Calculated properties

Formula	Space group	Case	Theory	Remark	Result
HfSTe	-	two-dimensional crystal	revTPSS	doubtful	WF 4.63 eV
TaVO5	P21/m	sheet, 1 layer	r2SCAN	-	calculated Eg (direct) 2.475 eV